Calculated properties

CoPt₂Ni, (100) film, about 9 Å thick ({110} on the underlying tetragonal axes), with Sn for the outermost Pt by r²SCAN => average DOS within approximately ±0.2 eV of the Fermi level 0.687 states/eV per atom, spin polarisation in the vicinity of the Fermi level -42.92 %, largest local spin magnetic moment μ_spin 2.194 μB
TaW₃S₈ in Imm2, neutral tungsten vacancy (V_W) (site 1 of 2), 24-atom cell by r2SCAN+D3(BJ) => average DOS within approximately ±0.4 eV of the Fermi level 0.334 states/eV per atom
Sn5Ge6C in Cm by r2SCAN+D3(BJ)-ATM => average DOS within approximately ±0.4 eV of the Fermi level 0.109 states/eV per atom
Fe2Si3 in P-3m1 by TM => average DOS within approximately ±0.4 eV of the Fermi level 0.627 states/eV per atom